{"compound": "orthorhombic Hf₃Ni₂IrCu₃Al₃", "space_group": "Imm2", "method": "DFT-r2SCAN", "average distance between Ni and its 8 nearest neighbours [Å]": 2.645}
{"compound": "orthorhombic Hf₃NiIr₂Cu₃Al₃", "space_group": "Imm2", "method": "DFT-r2SCAN", "average distance between Ni and its 8 nearest neighbours [Å]": 2.640}
{"compound": "orthorhombic Fe₆Co₃Ni", "space_group": "Amm2", "method": "DFT-PBEsol", "average distance between Ni and its 8 nearest neighbours [Å]": 2.424}
{"compound": "orthorhombic Hf₆Mn₃NiIr₂", "space_group": "Immm", "method": "DFT-r2SCAN", "average distance between Ni and its 8 nearest neighbours [Å]": 2.742}